Computed values

| crystal | symmetry | method | result | lab value |
|---|---|---|---|---|
| HfTa5C3 | P31m, #157 | r²SCAN | ρ 14.59 g/cc; ΔE vs. competing phases 22 meV per atom; cohesion energy 8.36 eV atom⁻¹; D(E_F) 0.33 per eV per atom | - |
| ZnAl2GeN4 | P-42m, #111 | r²SCAN | ρ 4.76 g/cc; ΔE vs. competing phases 39 meV per atom; cohesion energy 4.91 eV atom⁻¹ | - |
| SbF3 | Pm-3m | r²SCAN | ρ 3.49 g/cc; cohesion energy 3.60 eV atom⁻¹ | SbF3 (Ama2): cohesive energy 3.66 eV per atom (heats of formation); SbF3 (orthorhombic, Ama2): density 4.38 g/cm³ (298 K) |
| MgTe | P6_3/mmc, #194 | r2SCAN+rVV10 | ρ 4.85 g/cc; ΔE vs. competing phases 33 meV per atom; cohesion energy 3.14 eV atom⁻¹ | MgTe (phase not stated): density 3.86 g/cm³ (hexagonal), cohesive energy 132 kcal/mol (four-coordinate structure) |